First-principles data

In on C's site in C (Fd-3m) (charge -1, no free-carrier scattering, 1e20 defects/cm³) was studied in PBEsol (partly with r2SCAN force constants) + T-matrix and Boltzmann transport (remark: the same calculation in r2SCAN missed its lab check on dopants that give free carriers; from a small supercell, whose images affect the defect strongly), where its average mass-only phonon-defect scattering rate at 4 THz equals 6.1 ns⁻¹, its average mass-only phonon-defect scattering rate at 6 THz equals 110 ns⁻¹, its average mass-only phonon-defect scattering rate at 8 THz equals 860 ns⁻¹, its average mass-only phonon-defect scattering rate at 12 THz equals 100 ns⁻¹, its average mass-only phonon-defect scattering rate at 16 THz equals 60 ns⁻¹ and its average mass-only phonon-defect scattering rate at 24 THz equals 80 ns⁻¹.
Within PBEsol (partly with r2SCAN force constants) + T-matrix and Boltzmann transport, Na on Ga's site in β-Ga2O3 (C2/m) (octahedral Ga site, charge -2, no free-carrier scattering, 1e20 defects/cm³) (remark: the same calculation in r2SCAN missed its lab check on dopants that give free carriers) is found to have an average mass-only phonon-defect scattering rate at 1.5 THz of 0.20 ns⁻¹, an average mass-only phonon-defect scattering rate at 2 THz of 0.70 ns⁻¹, an average mass-only phonon-defect scattering rate at 3 THz of 2.4 ns⁻¹, an average mass-only phonon-defect scattering rate at 4 THz of 14 ns⁻¹ and an average mass-only phonon-defect scattering rate at 6 THz of 43 ns⁻¹.
Substitutional vanadium on the carbon site in 4H-silicon carbide (P6_3mc, #186) (4H polytype, quasi-cubic (k) C site, charge +3, V relaxed off the site, like an interstitial beside a vacancy, no free-carrier scattering, 1e20 defects/cm³) was studied in HSE06 (partly with r2SCAN force constants) + T-matrix and Boltzmann transport (remark: the same calculation in r2SCAN missed its lab check on dopants that give free carriers; from a small supercell, whose images affect the defect strongly), where its average mass-only phonon-defect scattering rate at 2 THz equals 0.15 ns⁻¹, its average mass-only phonon-defect scattering rate at 3 THz equals 0.87 ns⁻¹, its average mass-only phonon-defect scattering rate at 4 THz equals 3.5 ns⁻¹, its average mass-only phonon-defect scattering rate at 6 THz equals 41 ns⁻¹, its average mass-only phonon-defect scattering rate at 8 THz equals 110 ns⁻¹ and its average mass-only phonon-defect scattering rate at 12 THz equals 44 ns⁻¹.
Substitutional lanthanum on the indium site (La_{In}) in zincblende indium phosphide (F-43m, #216) (neutral, 1e20 defects/cm³) was studied in PBEsol (partly with r2SCAN force constants) + T-matrix and Boltzmann transport (remark: the same calculation in r2SCAN missed its lab check; from a small supercell, whose images affect the defect strongly), where its average mass-only phonon-defect scattering rate at 0.5 THz equals 0.0028 ns⁻¹, its average mass-only phonon-defect scattering rate at 1 THz equals 0.077 ns⁻¹, its average mass-only phonon-defect scattering rate at 1.5 THz equals 1.5 ns⁻¹, its average mass-only phonon-defect scattering rate at 2 THz equals 4.1 ns⁻¹ and its average mass-only phonon-defect scattering rate at 3 THz equals 0.39 ns⁻¹.
Within HSE06 (partly with r2SCAN force constants) + T-matrix and Boltzmann transport, substitutional fluorine on the nitrogen site (F_{N}) in wurtzite gallium nitride (P6_3mc, #186) (neutral, F relaxed off the site, like an interstitial beside a vacancy, 1e20 defects/cm³) (remark: the same calculation in r2SCAN missed its lab check; rough, as an atom is too loosely held to be harmonic) is found to have an average mass-only phonon-defect scattering rate at 1 THz of 0.00021 ns⁻¹, an average mass-only phonon-defect scattering rate at 1.5 THz of 0.0011 ns⁻¹, an average mass-only phonon-defect scattering rate at 2 THz of 0.0033 ns⁻¹, an average mass-only phonon-defect scattering rate at 3 THz of 0.017 ns⁻¹, an average mass-only phonon-defect scattering rate at 4 THz of 0.063 ns⁻¹ and an average mass-only phonon-defect scattering rate at 6 THz of 0.10 ns⁻¹.
Substitutional phosphorus on the boron site (P_{B}) in zincblende boron arsenide (neutral, 1e20 defects/cm³) was studied in PBEsol (partly with r2SCAN force constants) + T-matrix and Boltzmann transport (remark: the same calculation in r2SCAN missed its lab check; rough, as its electronic state depends on the k-points; the force constants are rough), where its average mass-only phonon-defect scattering rate at 1.5 THz equals 0.019 ns⁻¹, its average mass-only phonon-defect scattering rate at 2 THz equals 0.064 ns⁻¹, its average mass-only phonon-defect scattering rate at 3 THz equals 0.44 ns⁻¹, its average mass-only phonon-defect scattering rate at 4 THz equals 2.7 ns⁻¹, its average mass-only phonon-defect scattering rate at 6 THz equals 3.4 ns⁻¹ and its average mass-only phonon-defect scattering rate at 8 THz equals 0.86 ns⁻¹.
Substitutional nickel on the zinc site (Ni_{Zn}) in wurtzite zinc oxide (charge +1, 3 unpaired electrons, no free-carrier scattering, 1e20 defects/cm³) was studied in r2SCAN + T-matrix and Boltzmann transport (remark: this method missed its lab check on dopants that give free carriers; leaves out scattering by the defect's spin or reorientation), where its average mass-only phonon-defect scattering rate at 1.5 THz equals 0.010 ns⁻¹, its average mass-only phonon-defect scattering rate at 2 THz equals 0.037 ns⁻¹, its average mass-only phonon-defect scattering rate at 3 THz equals 0.51 ns⁻¹ and its average mass-only phonon-defect scattering rate at 4 THz equals 0.89 ns⁻¹.
Within HSE06 (partly with r2SCAN force constants) + T-matrix and Boltzmann transport, Sb on Al's site in zinc-blende AlAs (F-43m) (neutral, 1e20 defects/cm³) (remark: the same calculation in r2SCAN missed its lab check; from a small supercell, whose images affect the defect strongly; the force constants are rough) is found to have an average mass-only phonon-defect scattering rate at 0.5 THz of 0.027 ns⁻¹, an average mass-only phonon-defect scattering rate at 1 THz of 0.59 ns⁻¹, an average mass-only phonon-defect scattering rate at 1.5 THz of 5.7 ns⁻¹, an average mass-only phonon-defect scattering rate at 2 THz of 60 ns⁻¹, an average mass-only phonon-defect scattering rate at 3 THz of 43 ns⁻¹ and an average mass-only phonon-defect scattering rate at 4 THz of 31 ns⁻¹.
Within r2SCAN + T-matrix and Boltzmann transport, substitutional rhenium on the aluminum site (Re_{Al}) in sapphire (alumina) (charge +1, 3 unpaired electrons, no free-carrier scattering, 1e20 defects/cm³) (remark: this method missed its lab check on dopants that give free carriers; leaves out scattering by the defect's spin or reorientation) is found to have an average mass-only phonon-defect scattering rate at 2 THz of 4.3 ns⁻¹, an average mass-only phonon-defect scattering rate at 3 THz of 71 ns⁻¹, an average mass-only phonon-defect scattering rate at 4 THz of 570 ns⁻¹, an average mass-only phonon-defect scattering rate at 6 THz of 86 ns⁻¹, an average mass-only phonon-defect scattering rate at 8 THz of 70 ns⁻¹ and an average mass-only phonon-defect scattering rate at 12 THz of 43 ns⁻¹.
Within r2SCAN + T-matrix and Boltzmann transport, substitutional boron on the silicon site (B_{Si}) in zincblende Ge0.5Si0.5 (ordered model, charge -1, no free-carrier scattering, 1e20 defects/cm³) (remark: this method missed its lab check on dopants that give free carriers; the real, disordered material conducts heat much less well) is found to have an average mass-only phonon-defect scattering rate at 0.5 THz of 0.00054 ns⁻¹, an average mass-only phonon-defect scattering rate at 1 THz of 0.0089 ns⁻¹, an average mass-only phonon-defect scattering rate at 1.5 THz of 0.048 ns⁻¹, an average mass-only phonon-defect scattering rate at 2 THz of 0.18 ns⁻¹, an average mass-only phonon-defect scattering rate at 3 THz of 2.0 ns⁻¹ and an average mass-only phonon-defect scattering rate at 4 THz of 3.4 ns⁻¹.
Within PBEsol (partly with r2SCAN force constants) + T-matrix and Boltzmann transport, substitutional nitrogen on the oxygen site (N_{O}) in B1 magnesium oxide (charge +1, 2 unpaired electrons, no free-carrier scattering, 1e20 defects/cm³) (remark: the same calculation in r2SCAN missed its lab check on dopants that give free carriers; leaves out scattering by the defect's spin or reorientation; sensitive to a small gap between the defect's levels) is found to have an average mass-only phonon-defect scattering rate at 2 THz of 0.00060 ns⁻¹, an average mass-only phonon-defect scattering rate at 3 THz of 0.0029 ns⁻¹, an average mass-only phonon-defect scattering rate at 4 THz of 0.0087 ns⁻¹, an average mass-only phonon-defect scattering rate at 6 THz of 0.037 ns⁻¹, an average mass-only phonon-defect scattering rate at 8 THz of 0.057 ns⁻¹ and an average mass-only phonon-defect scattering rate at 12 THz of 3.9 ns⁻¹.
Substitutional carbon on the hafnium site (C_{Hf}) in baddeleyite-type hafnium oxide (charge -4, C relaxed off the site, like an interstitial beside a vacancy, no free-carrier scattering, 1e20 defects/cm³) was studied in r2SCAN + T-matrix and Boltzmann transport (remark: this method missed its lab check on dopants that give free carriers; the host's anharmonic force constants fit less well than usual), where its average mass-only phonon-defect scattering rate at 1.5 THz equals 0.86 ns⁻¹, its average mass-only phonon-defect scattering rate at 2 THz equals 2.6 ns⁻¹, its average mass-only phonon-defect scattering rate at 3 THz equals 14 ns⁻¹, its average mass-only phonon-defect scattering rate at 4 THz equals 39 ns⁻¹, its average mass-only phonon-defect scattering rate at 6 THz equals 52 ns⁻¹ and its average mass-only phonon-defect scattering rate at 8 THz equals 16 ns⁻¹.
Substitutional bromine (Br_{Si}) in diamond cubic silicon (charge +1, no free-carrier scattering, 1e20 defects/cm³) was studied in r2SCAN + T-matrix and Boltzmann transport (remark: this method missed its lab check on dopants that give free carriers; rough, as its electronic state depends on the k-points), where its average mass-only phonon-defect scattering rate at 1 THz equals 0.099 ns⁻¹, its average mass-only phonon-defect scattering rate at 1.5 THz equals 0.61 ns⁻¹, its average mass-only phonon-defect scattering rate at 2 THz equals 2.7 ns⁻¹, its average mass-only phonon-defect scattering rate at 3 THz equals 60 ns⁻¹, its average mass-only phonon-defect scattering rate at 4 THz equals 89 ns⁻¹ and its average mass-only phonon-defect scattering rate at 6 THz equals 44 ns⁻¹.
Within PBEsol (partly with r2SCAN force constants) + T-matrix and Boltzmann transport, H on P's site in zinc-blende GaP (F-43m) (charge +2, H relaxed off the site, no free-carrier scattering, 1e20 defects/cm³) (remark: the same calculation in r2SCAN missed its lab check on dopants that give free carriers; rough, as an atom is too loosely held to be harmonic) is found to have an average mass-only phonon-defect scattering rate at 0.5 THz of 0.0020 ns⁻¹, an average mass-only phonon-defect scattering rate at 1 THz of 0.033 ns⁻¹, an average mass-only phonon-defect scattering rate at 1.5 THz of 0.19 ns⁻¹, an average mass-only phonon-defect scattering rate at 2 THz of 0.76 ns⁻¹ and an average mass-only phonon-defect scattering rate at 3 THz of 7.4 ns⁻¹.
Substitutional hydrogen on the arsenic site (H_{As}) in cubic gallium arsenide (charge +2, H relaxed off the site, no free-carrier scattering, 1e20 defects/cm³) was studied in r2SCAN + T-matrix and Boltzmann transport (remark: this method missed its lab check on dopants that give free carriers; rough, as an atom is too loosely held to be harmonic), where its average mass-only phonon-defect scattering rate at 0.5 THz equals 0.012 ns⁻¹, its average mass-only phonon-defect scattering rate at 1 THz equals 0.19 ns⁻¹, its average mass-only phonon-defect scattering rate at 1.5 THz equals 1.1 ns⁻¹, its average mass-only phonon-defect scattering rate at 2 THz equals 5.3 ns⁻¹, its average mass-only phonon-defect scattering rate at 3 THz equals 28 ns⁻¹ and its average mass-only phonon-defect scattering rate at 4 THz equals 11 ns⁻¹.
Substitutional phosphorus on the oxygen site (P_{O}) in wurtzite beryllium oxide (neutral, 1 unpaired electron, 1e20 defects/cm³) was studied in PBEsol (partly with r2SCAN force constants) + T-matrix and Boltzmann transport (remark: the same calculation in r2SCAN missed its lab check; leaves out scattering by the defect's spin or reorientation; the change in the bonds probably reaches beyond the atoms calculated; from a small supercell, whose images affect the defect strongly; rough, as an atom is too loosely held to be harmonic), where its average mass-only phonon-defect scattering rate at 3 THz equals 0.16 ns⁻¹, its average mass-only phonon-defect scattering rate at 4 THz equals 0.57 ns⁻¹, its average mass-only phonon-defect scattering rate at 6 THz equals 4.2 ns⁻¹, its average mass-only phonon-defect scattering rate at 8 THz equals 25 ns⁻¹, its average mass-only phonon-defect scattering rate at 12 THz equals 36 ns⁻¹ and its average mass-only phonon-defect scattering rate at 16 THz equals 42 ns⁻¹.
Within HSE06 (partly with r2SCAN force constants) + T-matrix and Boltzmann transport, substitutional phosphorus on the nitrogen site (P_{N}) in wurtzite aluminum nitride (P6_3mc, #186) (charge +1, 1 unpaired electron, no free-carrier scattering, 1e20 defects/cm³) (remark: the same calculation in r2SCAN missed its lab check on dopants that give free carriers; leaves out scattering by the defect's spin or reorientation) is found to have an average mass-only phonon-defect scattering rate at 2 THz of 0.047 ns⁻¹, an average mass-only phonon-defect scattering rate at 3 THz of 0.25 ns⁻¹, an average mass-only phonon-defect scattering rate at 4 THz of 0.90 ns⁻¹, an average mass-only phonon-defect scattering rate at 6 THz of 7.1 ns⁻¹, an average mass-only phonon-defect scattering rate at 8 THz of 20 ns⁻¹ and an average mass-only phonon-defect scattering rate at 12 THz of 12 ns⁻¹.
Within r2SCAN + T-matrix and Boltzmann transport, Se on O's site in bixbyite In2O3 (Ia-3) (neutral, 1e20 defects/cm³) (remark: this method missed its lab check) is found to have an average mass-only phonon-defect scattering rate at 0.5 THz of 0.0047 ns⁻¹, an average mass-only phonon-defect scattering rate at 1 THz of 0.077 ns⁻¹, an average mass-only phonon-defect scattering rate at 1.5 THz of 0.43 ns⁻¹, an average mass-only phonon-defect scattering rate at 2 THz of 1.6 ns⁻¹, an average mass-only phonon-defect scattering rate at 3 THz of 6.3 ns⁻¹ and an average mass-only phonon-defect scattering rate at 4 THz of 10 ns⁻¹.
Within HSE06 (partly with r2SCAN force constants) + T-matrix and Boltzmann transport, Al on Ge's site in rutile GeO2 (P42/mnm) (charge -1, no free-carrier scattering, 1e20 defects/cm³) (remark: the same calculation in r2SCAN missed its lab check on dopants that give free carriers) is found to have an average mass-only phonon-defect scattering rate at 1.5 THz of 0.058 ns⁻¹, an average mass-only phonon-defect scattering rate at 2 THz of 0.18 ns⁻¹, an average mass-only phonon-defect scattering rate at 3 THz of 0.95 ns⁻¹, an average mass-only phonon-defect scattering rate at 4 THz of 3.8 ns⁻¹, an average mass-only phonon-defect scattering rate at 6 THz of 29 ns⁻¹ and an average mass-only phonon-defect scattering rate at 8 THz of 55 ns⁻¹.
Within r2SCAN + T-matrix and Boltzmann transport, substitutional tin on the boron site (Sn_{B}) in zincblende boron nitride (charge +1, no free-carrier scattering, 1e20 defects/cm³) (remark: this method missed its lab check on dopants that give free carriers) is found to have an average mass-only phonon-defect scattering rate at 3 THz of 2.6 ns⁻¹, an average mass-only phonon-defect scattering rate at 4 THz of 13 ns⁻¹, an average mass-only phonon-defect scattering rate at 6 THz of 580 ns⁻¹, an average mass-only phonon-defect scattering rate at 8 THz of 270 ns⁻¹, an average mass-only phonon-defect scattering rate at 12 THz of 67 ns⁻¹ and an average mass-only phonon-defect scattering rate at 16 THz of 57 ns⁻¹.
Within r2SCAN + T-matrix and Boltzmann transport, substitutional calcium on the indium site (Ca_{In}) in zincblende indium arsenide (F-43m, #216) (charge -1, no free-carrier scattering, 1e20 defects/cm³) (remark: this method missed its lab check on dopants that give free carriers; the host's gap nearly or wholly closes in this functional) is found to have an average mass-only phonon-defect scattering rate at 0.5 THz of 0.026 ns⁻¹, an average mass-only phonon-defect scattering rate at 1 THz of 0.57 ns⁻¹, an average mass-only phonon-defect scattering rate at 1.5 THz of 6.6 ns⁻¹ and an average mass-only phonon-defect scattering rate at 2 THz of 30 ns⁻¹.
Pt on Ge's site in diamond-cubic Ge (Fd-3m) (neutral, 1e20 defects/cm³) was studied in r2SCAN + T-matrix and Boltzmann transport (remark: this method missed its lab check; rough, as its electronic state depends on the k-points), where its average mass-only phonon-defect scattering rate at 0.5 THz equals 0.033 ns⁻¹, its average mass-only phonon-defect scattering rate at 1 THz equals 0.78 ns⁻¹, its average mass-only phonon-defect scattering rate at 1.5 THz equals 11 ns⁻¹, its average mass-only phonon-defect scattering rate at 2 THz equals 65 ns⁻¹, its average mass-only phonon-defect scattering rate at 3 THz equals 23 ns⁻¹ and its average mass-only phonon-defect scattering rate at 4 THz equals 9.6 ns⁻¹.
Substitutional arsenic on the silicon site (As_{Si}) in β-silicon nitride (charge -1, As relaxed off the site, like an interstitial beside a vacancy, no free-carrier scattering, 1e20 defects/cm³) was studied in PBEsol (partly with r2SCAN force constants) + T-matrix and Boltzmann transport (remark: the same calculation in r2SCAN missed its lab check on dopants that give free carriers; this method makes the pure crystal's conductivity far too high), where its average mass-only phonon-defect scattering rate at 2 THz equals 0.51 ns⁻¹, its average mass-only phonon-defect scattering rate at 3 THz equals 3.8 ns⁻¹, its average mass-only phonon-defect scattering rate at 4 THz equals 12 ns⁻¹, its average mass-only phonon-defect scattering rate at 6 THz equals 95 ns⁻¹, its average mass-only phonon-defect scattering rate at 8 THz equals 65 ns⁻¹ and its average mass-only phonon-defect scattering rate at 12 THz equals 49 ns⁻¹.
Substitutional arsenic on the indium site (As_{In}) in w-indium nitride (charge +2, no free-carrier scattering, 1e20 defects/cm³) was studied in PBEsol (partly with r2SCAN force constants) + T-matrix and Boltzmann transport (remark: the same calculation in r2SCAN missed its lab check on dopants that give free carriers; the host's gap nearly or wholly closes in this functional), where its average mass-only phonon-defect scattering rate at 0.5 THz equals 0.0026 ns⁻¹, its average mass-only phonon-defect scattering rate at 1 THz equals 0.041 ns⁻¹, its average mass-only phonon-defect scattering rate at 1.5 THz equals 0.21 ns⁻¹, its average mass-only phonon-defect scattering rate at 2 THz equals 0.74 ns⁻¹, its average mass-only phonon-defect scattering rate at 3 THz equals 7.8 ns⁻¹ and its average mass-only phonon-defect scattering rate at 4 THz equals 17 ns⁻¹.